Computed values

formula & space group & case & method & remark & result \\
\hline
M-type LuTaO4 & C2/c & Pt substituting for Ta, 1 in 4 & BEEF-vdW & - & total magnetic moment per cell 1 Bohr magnetons; highest spin moment of any atom 0.370 Bohr magnetons \\
AgMnInTe3 & P1 & Se substituting for Te (next to 1 Ag, 1 In and 2 Mn), 1 in 18 & r2SCAN & - & computed largest eigenvalue gap in the neighborhood of the Fermi level 0.838 eV; computed gap between the highest occupied and lowest unoccupied levels 0.838 eV \\
Pt$_4$Ag$_5$ & I4/mmm & - & PET-OMAD-S (machine-learned potential) & - & K$_0$ 168 GPa \\
Sc$_4$PS$_2$ & Cmcm & - & vdW-DF2 & - & computed E$_g$ 0.00 eV \\
Pb2Sn2SeTe3 & P1 & Sb substituting for Se, 1 in 4 & SevenNet-0 (machine-learned potential) & - & substitution energy E$_{sub}$ 1.07 eV \\
TiAgAl$_2$ & I$\bar{4}$m2 & neutral Ag-site vacancy, 36-atom cell, from the pure elements & HSE06 & doubtful: it includes the strain energy of another functional's geometry & E$_f$ 1.39 eV \\
Bi$_2$Ge$_2$O$_7$ & C2/m & - & HSE06 & - & computed E$_g$ 3.15 eV \\
BiBr$_3$ (bismuth bromide) & P2$_1$/c & 2D sheet, 1 layer & SevenNet-0+D3(BJ) (machine-learned potential) & - & cleavage energy E$_{cl}$ 0.17 J/m² \\
Sc10Ga3Bi3 & P-62m & neutral Bi vacancy, 32-atom cell & PBEsol & - & D(E) averaged from about 0.4 eV below to about 0.4 eV above E$_F$ 0.915 states/eV per atom \\
Ag3Sn & P63/mmc & neutral N interstitial, 24-atom cell & AM05 & - & D(E) averaged from about 0.4 eV below to about 0.4 eV above E$_F$ 0.291 states/eV per atom \\
Ti3Cu4Al2 & P-3m1 & - & HSE06 & doubtful: it includes the strain energy of another functional's geometry & heat of formation -0.27 eV per atom \\
AuAg$_2$ & I4/mmm & neutral Ag antisite on the Au site, 27-atom cell & PBEsol & - & D(E) averaged from about 0.4 eV below to about 0.4 eV above E$_F$ 0.270 states/eV per atom \\
Fr$_2$TeCl$_6$ & Fm$\bar{3}$m & - & LC-ωPBE & - & V/N 34.5 Å³ per atom \\
Ta$_2$NbV$_3$N$_6$ & P$\bar{6}$ & neutral Nb antisite on the Ta site (site 1 of 2), 36-atom cell, from the pure elements & TM & doubtful: it includes the strain energy of another functional's geometry & E$_f$ 0.04 eV \\
BaPt$_2$As$_2$ & I4/mmm & neutral Ba-site vacancy, 25-atom cell & r2SCAN & - & mean outward relaxation of the nearest neighbours around the defect -0.072 angstrom; maximum host-atom displacement Δr$_{max}$ 0.377 angstrom \\
sinoite (disilicon dinitride oxide) & - & Pd-for-Si substitution, 1 in 24 & PBEsol & doubtful: the cell isn't fully relaxed & substitution energy E$_{sub}$ 9.03 eV \\